DFT results

* PdAg2 (Immm): DFT-PBE lattice parameter a 2.903 Å, lattice parameter b 4.031 Å, unit-cell parameter c 8.637 Å, density 10.59 g/cm3, average nearest-neighbor distance 2.855 Å, closest atom–atom distance 2.851 Å
* Hf₄CN₂ (I4/mmm), (100) facet, 4.5 Å slab: DFT (r2SCAN) (remark: doubtful: it includes the strain energy of another functional's geometry) E_surf 1.72 J m-2
* Ti₂CN (Pmmn), (100) facet, 9.0 Å slab: DFT (LDA) workfunction 4.00 eV
* As₂Se₃, 2D sheet: HSE06@PBE calculated maximum gap around the Fermi energy 2.142 eV, calculated HOMO-LUMO gap 2.142 eV